First-principles data

We ran DFT-PBEsol on Gd2Si2O7 (C2/m) and found that its largest on-site spin moment is 6.860 μ_B.

We ran DFT-PBEsol on Lu2 Po6 Rb3 Sc1 (C2/m, #12) (remark: doubtful: it relaxed to a cell whose proportions differ from the given one's by over 8%) and found that its electron effective mass is 0.50 m0.

When Ce2Pt5RhB2 (I4/mmm) is calculated with DFT-PBEsol, the E_form is -0.61 eV per atom.

When B2 Mn1 Rh5 Sc2 (P4/mbm, #127) is calculated with optPBE-vdW (remark: not the ground state), the DOS within ~0.4 eV of EF is 0.452 states/eV per atom, the spin polarisation in the vicinity of the Fermi level is 30.43 % and the largest on-site spin moment is 3.575 μ_B.

We ran DFT-PBEsol on Cu1 Ga1 Sn1 (R-3m, #166) and found that its frequency of the lowest Γ-point optical mode (negative values denote imaginary frequencies) is 52.13 cm-1.

We ran DFT-r2SCAN on the (110) surface of Se4 Sn3 (C2/m, #12) (7.6-Å-thick slab) and found that its VBM depth below vacuum is 5.23 eV.

When CaZnSbH (R3m) is calculated with DFT-HSE06, the theoretical max. energy gap near EF is 0.833 eV and the theoretical occupied-unoccupied gap is 0.833 eV.

We ran DFT (LDA) on WC-type molybdenum mononitride (P-6m2, #187) and found that its DOS within ~0.4 eV of EF is 0.557 states/eV per atom.

We ran DFT-r2SCAN on Ti2W5 (R-3m) and found that its DOS within ~0.4 eV of EF is 0.808 states/eV per atom.

We ran DFT-r2SCAN on a sheet of AlGeTe3 (P-31m) (1 layer) and found that its theoretical lowest direct band-gap energy E_dir is 1.737 eV.

When a neutral La vacancy in La2Ag4InGa3 (P-4m2) (30-atom cell) is calculated with DFT-HSE06, the DOS within ~0.4 eV of EF is 0.456 states/eV per atom.

When the (100) surface of LiCdPSe4 (I-4) (15.4 Å film) is calculated with DFT-r2SCAN, the surface energy γ is 0.25 J/m2.